Computed values

[GGA-PBEsol] ordered Sn1.5Ge0.5C [I-4m2, No. 119], +2% [110] uniaxial strain (remark: doubtful): density of states N(E) averaged over approximately EF ± 0.2 eV = 0.089 states/eV per atom
[GGA-PBE] Hg3SeTe2 [P-3m1], at 1 GPa (remark: doubtful): density of states N(E) averaged over approximately EF ± 0.2 eV = 0.527 states/eV per atom
[GGA-PBE] GeNb2Si3Zr2 [Pm, No. 6]: density of states N(E) averaged over approximately EF ± 0.2 eV = 0.490 states/eV per atom
[r2SCAN+rVV10] rock-salt BiY [Fm-3m, No. 225]: density of states N(E) averaged over approximately EF ± 0.2 eV = 0.116 states/eV per atom, Voigt–Reuss–Hill shear modulus = 37.20 GPa, aggregate Young's modulus Y (VRH) = 92.62 GPa, c11 = 146.0 GPa, c12 = 17.82 GPa, c44 = 25.42 GPa